Calculated properties

DD-RSH-CAM gives a Pb-for-Ga substitution in AlGaSb2 in P-4m2, tetragonal (ordered alloy) (remark: a charge may not be stable; this method missed its lab check) a lowest stable defect charge state of -1 e. LC-ωPBE-D3(BJ)/SMD//B3LYP-D4 predicts that HF attack on a Ga(OH)2(H2O)-PH2 cluster representing GaP with Ga–P bond rupture in aqueous medium (explicit solvation by 3 extra waters, 1 molar etchant, direct channel, not via an adduct) (remark: this method missed its lab check; includes the metal's uptake of water; the metal may hold too few waters) has a reactant-complex free energy at 25 °C, referenced to the free reactants of -15.0 kJ/mol, a TS1 Gibbs energy minus the sum of the isolated reactant Gibbs energies (H transfer, T = 25 °C) of 28.3 kJ/mol, a Gibbs energy of the reaction intermediate referenced to the infinitely separated reactants (bond still intact, nothing newly coordinated to the metal except water, 25 °C) of 2.2 kJ/mol, a Gibbs energy of the second transition state relative to the separated reactants (Ga-F forms, Ga-P breaks and H transfer, 25 °C) of 28.0 kJ/mol and a ΔG of the product complex vs. separated reactants (25 °C) of -31.3 kJ/mol. r2SCAN+rVV10 on rev-vdW-DF2 geometries gives an ordered monolayer of the carboxylic acid C12H24O3 (R-COOH → RCOO* + H*, R = 11-hydroxyundecyl, H* on a surface anion) on uncoated rutile-phase SnO2(110) (2.33 molecules/nm², 1 per cell) (remark: not checked against measurements; sensitive to the slab's thickness) a ΔE_rxn per molecule (vs uncoated surface + gas, negative if favourable) of -3.79 eV. r2SCAN+rVV10 predicts that an individual Zn atom on an uncovered MgO(100) substrate has a distance to the closest O atom at the transition state for the easiest surface hop of 3.18 Å, an elevation above the unadsorbed surface's outermost atom at the activated state of the easiest hop of 2.82 Å, a net Bader charge at the saddle point of the lowest-energy hopping path of -0.02 e and a Hirshfeld spin moment (absolute value) of the diffusing adatom at the top of the lowest hopping barrier of 0.00 μB. r2SCAN+rVV10 predicts that a ferroelectric o-phase (Pca21) ZrO2 (001) layer between two grounded Hf (0001) contacts (8 cation planes thick, hcp Hf strained to fit the film, abrupt single-domain model, polarization counted from cubic fluorite, planes counted from the interface that the polarization points away from) (remark: not checked against measurements) has a N(EF) in cation plane 1 of 0.13 per eV per cation, a N(EF) in cation plane 2 of 0.0098 per eV per cation, a N(EF) in cation plane 3 of 0.0016 per eV per cation, a N(EF) in cation plane 4 of 0.00044 per eV per cation, a N(EF) in cation plane 5 of 0.0012 per eV per cation and a N(EF) in cation plane 6 of 0.016 per eV per cation. DFT-r2SCAN predicts that Be on Ga's site in zinc-blende GaAs in F-43m (charge -1, atom: As with 1 Be at 2.30 Å and 3 Ga at 2.45 Å, 2.3 Å from the defect) has a ground-state q_Bader(As) of -0.91 e and a change in As Bader charge relative to the perfect crystal of -0.24 e. LAK on r2SCAN geometries gives a Ga atom (bonded to 4 O; 3.07 Å from the defect) at an O vacancy (charge +2; the missing O was bonded to 2 Ga and 1 Zn; nearest metals Zn at 1.7 Å, Ga at 2.2 Å, Ga at 2.6 Å, Ga at 3.1 Å and Zn at 3.1 Å) in amorphous Ga-Zn mixed oxide with a molar Ga-to-Zn ratio of 2:1 (remark: such values missed their lab check; a learned potential made the glass; includes a lasting rearrangement of the glass) a ⁷¹Ga NMR quadrupolar coupling parameter C_Q of -11.8 MHz. DFT-HSE06 predicts that a regular O atom (as a self-trapping site) near the interface of amorphous HfO2 on amorphous InGaZn4O7 (distance to interface 1 = 3.7 Å, in a-HfO2, Hf coordination number 2) (remark: one site in one model; this method missed its lab check; includes rebonding) has a ΔQ (+2/0) of 11.5 amu^½ Å. optB86b-vdW on r2SCAN geometries gives solute Sb atoms in TiRu in Pm-3m, cubic (chemical-potential range limited by precipitation of the pure elements or by vacancies forming spontaneously, without other compounds as competing phases) (remark: the same calculation in r2SCAN missed its lab check; this route is in doubt) an equilibrium activation energy for diffusion by the Ru vacancy mechanism, relative to its most stable site (Ru-rich limit) of 8.96 eV and an equilibrium activation energy Q for diffusion via Ru vacancies in the Ti-rich limit, measured from its lowest-energy site of 4.95 eV. transition-state theory on PBEsol with r2SCAN+rVV10's prefactor gives a single Hf adatom at an A step (with a square microfacet) of Os(0001) (remark: the same calculation in r2SCAN+rVV10 missed its lab check on barriers; the prefactor is assumed, and may be tenfold off) a single-path rate of adatom descent at the step via atomic exchange at 25 °C of 8.2e-06 s⁻¹, a single-path rate of adatom descent at the step via atomic exchange at 100 °C of 0.026 s⁻¹, a single-path rate of adatom descent at the step via atomic exchange at 250 °C of 240 s⁻¹ and a single-path rate of adatom descent at the step via atomic exchange at 400 °C of 39000 s⁻¹. r2SCAN+rVV10 gives the band of the antisymmetric C-H stretch of CH3 bonded to N (the 3rd highest in wavenumber of 3 such; one mode per cell) at the reacting site before the step O-H* + (O)2Hf(NEtMe)2* → (O)3Hf(NEtMe)* + HNEtMe (earlier: Hf(NEtMe)4 binds at O-H and loses NEtMe as HNEtMe, then the grafted group loses NEtMe as HNEtMe to another O-H) on a-SiO2 with 4.1 surface OH sites per nm² (cell covering 1.5 square nanometres) (remark: such values missed their lab check in r2SCAN+rVV10; one small patch, and a learned potential made the glass) an ω_harm of 2991 1/cm, a 0→1 transition wavenumber (Morse oscillator estimate) of 2854 1/cm and a harmonic band position after H → D exchange of 2216 1/cm. rev-vdW-DF2 predicts that a cluster of 6 gold atoms on an octahedrally coordinated (1T) SnS2 monolayer (putative global minimum, unreacted with the surface) (remark: the same calculation in r2SCAN+rVV10 missed its lab check) has an E/atom above the bulk metal of 1.02 eV, an average energy per atom needed to remove all atoms of the cluster from the surface to vacuum as free atoms of 2.35 eV, an E_4 + E_2 − EN (adsorbed clusters, N the total number of atoms) of 1.59 eV and an E_3 + E_3 − EN (adsorbed clusters, N the total number of atoms) of 0.72 eV. RPBE//rev-vdW-DF2 gives the reaction Mo((CH3)3CN)2(N(CH3)2)2* → Mo((CH3)3CN)2(N(CH3)2)* + N(CH3)2* on Mo/Si-terminated tetragonal MoSi2(110) (remark: only an estimate, as no saddle converged) a TS energy vs. gas-phase reactant of 0.89 eV. LAK on r2SCAN geometries gives an O atom (bonded to 1 In and 2 Ga; to 2 In and 2 Ga without the defect; 2.78 Å from the defect) at an O vacancy with one H 3.3 Å away (charge -1; as H on metal; the missing O was bonded to 1 In and 2 Ga; the metals nearest to the vacant site are In at 1.5 Å, Ga at 1.7 Å, Ga at 2.7 Å, Ga at 3.5 Å and In at 3.7 Å) in amorphous In-Ga oxide (In:Ga = 1:1) (remark: such values missed their lab check; a learned potential made the glass; metals trap two of the electrons, and in HSE06 such forms are almost never as stable as charge +1) a nuclear quadrupole coupling constant C_Q of ¹⁷O of 5.76 MHz. TASK on r2SCAN+rVV10 geometries gives HfS2, P-3m1 phase, with 5.56% of S replaced by Cl (1.7 × 10^21 cm^-3) (bulk layered structure, periodically repeated neutral impurities, r2SCAN+rVV10 lattice of the pure host, spin-orbit coupling not included) (remark: the same calculation in HSE06 missed its lab check) a free-carrier optical mass for light polarised along c (rigid-band host, equal electron concentration) of 7.54 mₑ and an optical effective mass perpendicular to the c axis (undoped host, rigid bands, same electron concentration) of 0.505 mₑ. DFT-r2SCAN gives S on Si's site next to interstitial O in diamond cubic Si in Fd-3m (in its lowest form at each charge) an Ω_rel at q = 0 of 4.4 Å3, a biaxial strain coefficient of the defect formation energy ((001) plane, tensile positive), lowest value over all orientations, charge state 0 of -115 meV/%, a max. slope of formation energy vs. (001) biaxial tensile strain across orientational variants of the defect, charge 0 of 128 meV/%, a minimum ∂E_form/∂ε over orientations, uniaxial tension along [110] with lateral relaxation, charge state 0 of -85 meV/% and a strain derivative of the defect formation energy for uniaxial stress along [110] (tensile strain positive), charge state 0, maximum over defect orientations of 104 meV/%. DFT-PBEsol predicts that wz-Zn0.67Mg0.33O with a cation-site Ca concentration of 16.7% (zero external stress, random alloy modelled by one Zn24Mg16Ca8O48 SQS) (remark: not checked against measurements) has a longitudinal bulk acoustic wave velocity along the c axis, open circuit of 6.31 km s⁻¹. r2SCAN+rVV10//rev-vdW-DF2 predicts that the reaction NiCp2* → Ni(Cp)* + (Cp)* on Ni/Si-terminated NiSi(111) precovered with 2.6 H per nm² (1.54 nm² of surface per periodic cell) (remark: the same calculation in rev-vdW-DF2 missed its lab check on clean surfaces' barriers; DFT didn't follow the whole path) has a forward activation barrier from the adsorbed reactant of 1.46 eV. optB88-vdW//rev-vdW-DF2 gives PF* → F* + P* on Al-terminated Ni2Al3(10-11) (remark: not checked against measurements) a ΔE_rxn (species adsorbed separately) of -2.42 eV. B2GP-PLYP-D3(BJ)//ωB97X-D3(BJ) gives the gas-phase dissociative ionization e⁻ + MgPhCl → MgPh + Cl⁺ + 2 e⁻ (remark: not checked against measurements) a thermochemical threshold at 0 K of 17.65 eV. TASK predicts that Al2SiO5/GaN(0001) interface with a nearby oxygen vacancy (interface 2, GaN (000-1) (N face)/amorphous Al2SiO5, d = 1.1 Å into the Al2SiO5) (remark: one site in one model; shallow levels aren't counted; a lower structure may be missing) has an equilibrium trap charge state with the Fermi level at Ev of GaN of 2 e and an equilibrium charge state with EF at the conduction band edge of GaN of 0.00 e. binary-encounter-Bethe (BEB) theory on Hartree-Fock orbitals with an ωB97M-V threshold gives gaseous GaMe(NH3) (name: ammine(methyl)gallium) (remark: this method missed its lab check) a peak electron-impact TICS of 10.1 Å². LAK on r2SCAN geometries predicts that an O atom (neighbours In at 2.12 Å (which has 5 O), In at 2.13 Å (5 O), In at 2.16 Å (4 O); 2.64 Å from the defect) at interstitial H (charge -1; as H on metal; nearest metals In at 1.9 Å, In at 2.0 Å, In at 2.8 Å, In at 3.0 Å and In at 3.3 Å) in amorphous form of In2O3 (remark: such values missed their lab check; a learned potential made the glass; usually not the lowest form at this charge) has a nuclear quadrupole coupling constant C_Q of ¹⁷O of 3.97 MHz and a quadrupolar asymmetry of 0.82. rev-vdW-DF2 gives the band of the O-H stretch of OH bonded to Hf (one mode per cell) at the reacting site before the step O-H* + HfCl4 → O-HfCl3* + HCl on a-HfO2 with 6.7 surface OH sites per nm² (cell covering 1.2 square nanometres) (remark: not checked against measurements; one small patch, and a learned potential made the glass) an IIR per cell (E ⊥ surface) of 11 km/mol.